Computed values

rhombohedral Hg2Zn3Se3Te2 (R3m), (11-20) slab, 4.2 Å slab; DFT-PBEsol; ionization energy 5.5 eV
monoclinic In3Ga4P6As (Cm), neutral indium vacancy (site 2 of 3), pure-element reservoirs, 28-atom supercell; SevenNet-l3i5 (machine-learned potential); formation energy 2.9 eV
orthorhombic CaAl2Se4 (Cccm), neutral aluminum-on-selenium antisite defect (site 2 of 2), 28-site supercell; DFT-r2SCAN; mean outward shift of the defect site's first shell of neighbours -0.175 Å; largest shift of a host atom 1.018 Å
D024 TiPt3, zinc on the platinum site (site 2 of 2), 1 of 24 replaced; r2SCAN+SOC (remark: doubtful: it includes the strain energy of another functional's geometry); substitution energy 0.4 eV
tetragonal In2BSb3 (I-4m2); GAM; computed band gap 0.0 eV
Sr2Ag5Ga3 (P-4m2), neutral Sr vacancy, 30-atom cell; DFT (LDA); density of states within about 0.4 eV of the Fermi level 0.355 states/eV per atom
trigonal InSnSe3 (P-31m); r2SCAN+rVV10; volume 28 Å³ per atom
trigonal Hf6CN (P-31c), zirconium on the hafnium site, 1 of 24 replaced; DFT-HSE06; substitution energy 0.0 eV
tetragonal Nb6WPt (I4/mmm); PET-OMAD-S (machine-learned potential); formation energy -0.1 eV per atom
monoclinic HfZr3S6 (C2/m), selenium on the sulfur site (site 2 of 2), 1 of 18 replaced; DFT-r2SCAN; lattice constant a 6.271 Å; lattice constant b 10.90 Å; lattice constant c 6.332 Å; mean distance from the doped site to its 4 nearest neighbours 2.708 Å; change in volume per atom 0.960 %
NaTi2Cl6 (P-31m), neutral Ti vacancy, 27-atom cell; DFT-r2SCAN; mean outward shift of the defect site's first shell of neighbours 0.131 Å; largest shift of a host atom 0.194 Å
MgPt5Zn4 (P4/mmm); r2SCAN+SOC; density of states within about 0.2 eV of the Fermi level 0.207 states/eV per atom
ε-FeSi (P213); PBEsol+DMFT; largest lasting moment of a d shell in the paramagnet 0.270 μB; largest instantaneous moment of a d shell 1.603 μB
tetragonal Co4CuGa5 (P4/mmm), (110) slab, 6.0 Å slab; r2SCAN+rVV10; density of states within about 0.2 eV of the Fermi level 0.527 states/eV per atom; spin polarisation near the Fermi level -15.97 %; largest spin moment on one atom 1.644 μB
tetragonal AgZnVO4 (I-4), (100) slab, 10.1 Å slab; PET-OMat-S (machine-learned potential); surface energy 0.4 J/m²
orthorhombic AuAg3 (Cmcm), (001) slab, 4.7 Å slab; DFT-PBEsol; work function 4.9 eV
tetragonal HfGaAl (P4/nmm), (100) slab, 5.8 Å slab; r2SCAN+SOC (remark: doubtful); density of states within about 0.2 eV of the Fermi level 0.692 states/eV per atom
cubic TaFeRhZn (F-43m), (110) slab, 8.5 Å slab; DFT-r2SCAN; mean distance to the nearest neighbour 2.538 Å; distance between the film's outermost nuclei 6.794 Å; shortest distance between two atoms 2.475 Å
tetragonal VHfTaO6 (P42nm), (100) slab, 9.5 Å slab; DFT-r2SCAN; magnetic moment 0.2 μB per atom
monoclinic ScPdNiSi3 (C2/m), silver on the palladium site, 1 of 8 replaced; DFT-PBEsol; substitution energy 1.5 eV
tetragonal Pt5GaAs (P4/mmm), neutral hydrogen interstitial, 28-site supercell; r2SCAN+SOC; density of states within about 0.4 eV of the Fermi level 0.288 states/eV per atom
rhombohedral Sc4Pt2AgCu (R-3m); r2SCAN+SOC; density of states within about 0.4 eV of the Fermi level 0.608 states/eV per atom
TiCoNiZn (I-4m2), Ir substituting for Co, 1 in 8; DFT-PBEsol; substitution energy -0.6 eV
rhombohedral K4BeP2 (R-3m), (11-20) slab, 13.8 Å slab; DFT-HSE06; electron affinity 1.9 eV
rhombohedral Ag3SI (R3), bromine on the iodine site, 1 of 9 replaced; DFT-HSE06; computed widest gap near the Fermi level 1.624 eV; computed gap between filled and empty levels 1.624 eV; vs lab value: undoped Ag3SI (β, Pm-3m): optical gap 1.11 eV (298 K, annealed, photoacoustic spectroscopy)
tetragonal MgNb2Ir2 (P4/mbm); DFT-PBEsol; computed band gap 0.0 eV
TiMo8 (C2/m), (100) surface, 12.0 Å film; DFT-r2SCAN; mean distance to the nearest neighbour 2.607 Å; distance between the film's outermost nuclei 10.97 Å; shortest distance between two atoms 2.490 Å
orthorhombic Cd3S2Te (Imm2), (100) slab, 8.5 Å slab; r2SCAN+SOC; ionization energy 5.9 eV
ilmenite-type MgSiO3, platinum on the silicon site, 1 of 8 replaced; LC-ωPBE; computed widest gap near the Fermi level 11.35 eV; computed gap between filled and empty levels 11.35 eV; vs lab value: undoped MgSiO3 (enstatite, Pbca): band gap 8.8 eV (300 K, normal-incidence specular reflectance)
MgZr2Pt (P4mm), (110) surface, 4.7 Å film; mBEEF; work function 3.7 eV
trigonal BaMgZn2Ga2 (P-3m1), (11-20) slab, 8.8 Å slab; MS-PBEl; density of states within about 0.2 eV of the Fermi level 0.513 states/eV per atom
orthorhombic Y3C (Immm), (010) slab, 5.0 Å slab; DFT-HSE06; computed band gap 0.0 eV